First-principles data

diamond cubic Si, Mn interstitial, charge +1, spin 2, about C3v symmetry, nucleus: Si with 4 Si at 2.35 to 2.36 Å, 4.53 Å from the atom with the most spin, mean of 6 alike by PBEsol on HSE06 geometries (remark: the isotropic part lacks core polarization) -> isotropic ²⁹Si hyperfine coupling a -2.58 MHz, axial ²⁹Si hyperfine coupling b (A∥ = a + 2b) -0.28 MHz